Computed values

## AlCu3 (Pmmn), hop of a host Al atom into an adjacent Al vacancy, initial and final sites 3.63 Å apart, fractional Δr = (-0.5, -0.5, -0.33), lattice parameter a smaller than b
RPBE + a wind-force scattering model results
remark: the same calculation in r2SCAN missed its lab check
electromigration wind-force coefficient K, Z*_wind × ρ, with j parallel to the jump vector (negative = force in the direction of electron flow): -88 uOhm cm

## face-centered cubic random alloy of composition Au0.917Pd0.083
r²SCAN results
a: 4.105 angstrom
mean first-neighbor Au-Au distance: 2.907 angstrom
average Au-Pd bond length: 2.879 angstrom
mean first-neighbor Pd-Pd distance: 2.915 angstrom

## ligand substitution in water ([Cu(H2O)4]⁺ + C4H5NO4²⁻ ⇄ [Cu(C4H5NO4)(H2O)]⁻ + 3 H2O), ligand, in any protonation state: iminodiacetate
PBE0-D3(BJ)/SMD//B3LYP-D4 with no outer waters results
remark: the same calculation in ωB97M-V/SMD missed its lab check; the method's mean absolute error on like measurements is 8.8 log units
lg K for complex formation at 25 °C: 12.5

## displacement of one H2O from [Cu(C2H4NO2)(H2O)] by C2H4NO2⁻ to yield [Cu(C2H4NO2)2]⁻ in water, ligand, in any protonation state: glycinate
LC-ωPBE-D3(BJ)/SMD//B3LYP-D4 with no outer waters results
remark: the same calculation in ωB97M-V/SMD missed its lab check; the method's mean absolute error on like measurements is 8.8 log units
lg K for complex formation at 25 °C: 7.5

## zinc-blende AlP (F-43m), point defect Co_{Al}, q = -1, S = 3/2, without phonon–carrier scattering, n_def = 1×10²⁰ cm⁻³
PBEsol (partly with r2SCAN force constants) + T-matrix and Boltzmann transport results
remark: the same calculation in r2SCAN missed its lab check on dopants that give free carriers; leaves out scattering by the defect's spin or reorientation
κL (300 K, defect mass perturbation only): 60.5 W m-1 K-1

## Si(111):H (1 H per topmost Si), ordered monolayer of the alkyne C8H6 (Si-H* + R-C≡CH → Si-CH=CHR*, R = phenyl), coverage 3.91 molecules nm⁻², 2 per surface cell
r2SCAN+rVV10 on rev-vdW-DF2 geometries results
remark: this kind of calculation missed its lab check; such changes were mostly too negative
ΔΦ (vacuum level shift, no band bending): -0.94 eV

## polar orthorhombic (Pca21) ZrO2 with Al on 6.25% of the cation sites and compensating vacancies on 1.56% of the O sites, (001) film at -2% biaxial strain, one quasi-random Zr30Al2O63 cell, single domain, axis 1 the long one and 3 along the polarization as counted from fluorite
r2SCAN+rVV10 results
remark: not checked against measurements; functionals disagree widely
clamped-film piezoelectric coefficient d33,f along the film normal: -1.92 pm/V

## the reaction CH3CH* → CH2CH* + H* on Cu(111)
rev-vdW-DF2 results
stretched C-H bond length in the TS geometry (bond breaking): 1.59 angstrom
imaginary frequency of the transition state (magnitude, rigid slab): 1015 cm-1
Q_ads^TS (Bader, net): -0.49 e
zero-point energy correction to the forward activation energy: -0.15 eV

## W(110) with adsorbed WO(CH3)Cl3
rev-vdW-DF2 results
remark: this method missed its lab check; some starts fell apart, so it may be short-lived
ΔEf (vs. W(s), CH4(g), HCl(g), H2O(g), H2(g)): -4.44 eV

## beta-N4Si3 (P63/m), C_{N}–H_{i}, lowest-energy structure taken separately for each charge
HSE results
remark: the pair may not be bound; not checked against measurements
lowest principal elastic dipole moment at charge -2 and EF = Ev (positive sign: defect expands the lattice): 7.2 eV
intermediate principal value of the elastic dipole tensor (positive = expansive) for charge state -2, Fermi level at the VBM: 11.1 eV
largest principal value of the elastic dipole tensor in charge state -2 with the Fermi level at the VBM (positive for lattice expansion): 19.4 eV

## Bi-doped polar orthorhombic HfO2 (Pca2₁) with Bi on 6.25% of cation sites and charge-compensating vacancies on 1.56% of O sites, no applied stress, one SQS realization with cell contents Hf30Bi2O63
r2SCAN+rVV10 results
effective coordination number (ECN) of Bi: 6.1
average bond distance of Bi to its bonded neighbors: 2.302 angstrom
effective coordination number (ECN) of Hf: 6.7
average bond distance of Hf to its bonded neighbors: 2.130 angstrom
effective coordination number (ECN) of O: 3.4
average bond distance of O to its bonded neighbors: 2.134 angstrom

## Mg-doped polar orthorhombic Hf0.5Zr0.5O2 (Pca2₁) with Mg on 3.12% of cation sites and charge-compensating vacancies on 1.56% of O sites, uniform switching through the tetragonal structure, (001) film, ε_biax = 0%, one quasirandom Zr16Hf15MgO63 cell
r²SCAN results
remark: not checked against measurements
switching barrier Eb: 50.3 meV per formula unit
energy of the polarization-reversed state with respect to the starting state, for a fixed dopant arrangement: 10.5 meV per formula unit
Ps = ΔP/2 along the c axis: 48.0 μC cm⁻²

## gaseous GaH3(NMe3), name: trihydrido(trimethylamine)gallium
ωB97M-V//ωB97X-D3(BJ) results
remark: not checked against measurements; the ion is at best metastable
anion VDE (anion is a weakly bound complex of fragments): 0.99 eV

## NiSi (Pnma), point defect Na_{i}
PBEsol on r2SCAN geometries results
remark: not checked against measurements; it pushes an atom of Ni off its site
impurity formation energy of Na with μ_Na = E_bulk(Na): 4.21 eV

## isolated neutral Ni–W atom pair, lowest state identified, atoms colliding head-on, vs. initial relative kinetic energy
scalar-relativistic MP2 results
remark: not checked against measurements; lacks spin-orbit coupling, which matters here; far from CCSD(T), as second order isn't enough
distance of closest approach r0 at E = 10 eV: 1.432 angstrom

## Er-doped polar orthorhombic ZrO2 (Pca2₁) with Er on 6.25% of cation sites and charge-compensating vacancies on 1.56% of O sites, (001) layer strained biaxially by +2%, random alloy modelled by a single Zr30Er2O63 SQS, no domain walls, long axis as 1 and polarization direction as 3, fluorite taken as the nonpolar reference
r²SCAN results
remark: not checked against measurements
elastic constant C44: 74 GPa
elastic constant C55: 49 GPa
elastic constant C66: 83 GPa